Crystal	Space group	System	Theory	Result
Au₃Ni	P4/mmm	-	r²SCAN	cell parameter a 2.913 Å; c 7.411 Å
Cd8Se3Te5	Cm	-	HSE06	cell parameter a 9.059 Å; lattice parameter b 18.11 Å; c 7.838 Å
NaBi2	Fd-3m	K substituting for Na, 6.25% K	r²SCAN	cell parameter a 9.340 Å
dichromium boride (Cr₂B)	-	thin film exposing the (010) face, film thickness ~7 Å	PBEsol	cell parameter a 4.172 Å; lattice parameter b 7.518 Å; average nearest-neighbor distance 2.073 Å; out-of-plane distance between the outermost atoms 6.276 Å
ScZr2Ni2	P4/mbm	-	r²SCAN	cell parameter a 7.329 Å; c 3.289 Å; crystal density 6.480 g cm⁻³; average nearest-neighbor distance 2.693 Å; shortest interatomic distance d_min 2.572 Å
titanium(III) oxide (Ti₂O₃)	Immm	P incorporated on the O sublattice (PO) (site 1 of 2), sublattice concentration 1/27	r²SCAN	cell parameter a 3.015 Å; lattice parameter b 3.903 Å; c 9.260 Å; average nearest-neighbor distance at the 4-coordinate dopant site 2.227 Å; relative change in volume per atom 3.713 %
MgCu2SiS4	Pmn21	Sb substituting for Mg, 1 in 4	r²SCAN	cell parameter a 7.670 Å; lattice parameter b 6.399 Å; c 6.214 Å; average nearest-neighbor distance at the 4-coordinate dopant site 2.781 Å; relative change in volume per atom 2.289 %
ordered HgSe₀.₅Te₀.₅	R3m	-	r²SCAN	cell parameter a 4.513 Å; c 88.34 Å